Simulation summary

When Ge on the Ga site neighboring a N interstitial in wurtzite gallium mononitride (spin state with total moment 1 μB for defect charge +1 and 0 μB for defect charge 0) is calculated with r²SCAN + one-dimensional multiphonon theory with HSE06 coupling (remark: the carrier changes its orbital on the way; from an extrapolated curve; such values missed their lab check badly, and real capture can be far faster), the direct multiphonon capture cross-section at 300 K (hole capture at charge 0) is 1.8e-16 cm².
When a supported Sb_6 cluster on bare InP(110) (lowest total energy among the structures sampled, no cluster-surface reaction) is calculated with rev-vdW-DF2 (remark: the same calculation in r2SCAN+rVV10 missed its lab check), the binding energy per atom against isolated adatoms (positive if bound) is 0.81 eV, the energy to detach one atom as an isolated adatom is 1.31 eV, the binding energy per atom against free atoms (positive if bound) is 2.99 eV, the energy to split into adsorbed clusters of 4 and 2 atoms is 1.12 eV and the energy to split into adsorbed clusters of 3 and 3 atoms is 1.88 eV.